Computed values

GaSe, 2D sheet, two monolayers stacked with a 180° twist, selenium above selenium | r2SCAN+D3(BJ) | E$_{vac}$ − E$_{CBM}$: 3.7 eV